{"compound": "bare Ru(0001)", "system": "reaction Ru(acac)2(CO)2 → Ru(acac)2(CO)* + CO* (Ru(acac)2(CO)2 = bis(acetylacetonato)dicarbonylruthenium) at a full inhibitor layer of butanethiol (bound by BuSH → C4H9S* + ½ H2; 5.7 per nm²), less one molecule per cell,, 1.57 nm² cell", "method": "optB88-vdW//r2SCAN+rVV10", "remark": "not checked against measurements; a product has no bond to the surface, and might desorb; other bonds change too; the inhibitors move aside, over an unknown barrier", "reaction energy from the separated reactants to the adsorbed products [eV]": 1.62}
{"compound": "amorphous HfO2 with 6.7 OH per nm²", "system": "reaction [C2H5O]* + Hf(NEtMe)4 → NEtMe* + [C2H5O]Hf(NEtMe)3 (Hf(NEtMe)4 = tetrakis(ethylmethylamido)hafnium) at a full inhibitor layer of ethanol (bound by EtOH + OH* → C2H5O* + H2O; 5.9 per nm²), less one molecule per cell,, 1.19 nm² cell", "method": "ωB97M-V//r2SCAN+rVV10", "remark": "not checked against measurements; one patch of a glass that a learned potential made", "reaction energy from the separated reactants to the adsorbed products [eV]": -0.63}
{"compound": "bare (110) face of tungsten", "system": "reaction C6H13F3NSi* → C3H4F3* + C3H9NSi* at a full inhibitor layer of (dimethylamino)dimethyl(3,3,3-trifluoropropyl)silane (bound by SiMe2(C2H4CF3)(NMe2) → SiC6H13NF3* + CH3*; 1.3 per nm²), 1.48 nm² cell", "method": "rev-vdW-DF2//r2SCAN+rVV10", "remark": "r2SCAN+rVV10 missed its lab check on layers' densities and losses; the products may lie far above their lowest places", "energy of reaction to the adsorbed products [eV]": 0.12}
{"compound": "bare NiSi(010), in the setting Pnma, whose b is the shortest axis", "system": "reaction Hf(NMe2)4 → Hf(NMe2)3* + NMe2* (with further changes of bonds; Hf(NMe2)4 = tetrakis(dimethylamido)hafnium), 1.13 nm² cell", "method": "r2SCAN+rVV10", "remark": "not checked against measurements; other bonds change too; the slab has a lower form", "reaction energy from the separated reactants to the adsorbed products [eV]": -4.05}